DFT results

According to MACE-MPA-0 (machine-learned potential), Al2GaIn3Sb3As3 in Pmm2 (SL with (m, n) = (1, 1)) has a transverse elastic wave velocity in the polycrystal of 2.125 km/s and an elastic-constant Debye temperature T_D of 228.7 K. At the SevenNet-l3i5 (machine-learned potential) level, In3PAs2 in Imm2 shows a transverse elastic wave velocity in the polycrystal of 2.207 km/s and an elastic-constant Debye temperature T_D of 239.7 K. According to PET-OMat-S (machine-learned potential), Al2Ga2P2AsSb in C2 (1 + 1 superlattice) has a transverse elastic wave velocity in the polycrystal of 3.152 km/s and an elastic-constant Debye temperature T_D of 363.1 K. At the GGA-PBEsol level, GaInSb2 in P3m1 (SL with (m, n) = (1, 1)) shows a transverse elastic wave velocity in the polycrystal of 2.054 km/s and an elastic-constant Debye temperature T_D of 215.6 K. At the GGA-PBEsol level, Al4SbAs3 in P3m1 shows a transverse elastic wave velocity in the polycrystal of 2.994 km/s and an elastic-constant Debye temperature T_D of 342.1 K. At the PET-OMAD-S+D3(BJ) (machine-learned potential) level, Ga2Al2PAs2Sb in Amm2 (SL with (m, n) = (1, 1)) shows a transverse elastic wave velocity in the polycrystal of 2.749 km/s and an elastic-constant Debye temperature T_D of 321.6 K. At the LDA level, Al2AsP in R3m (SL with (m, n) = (1, 1)) shows a transverse elastic wave velocity in the polycrystal of 3.755 km/s and an elastic-constant Debye temperature T_D of 448.0 K.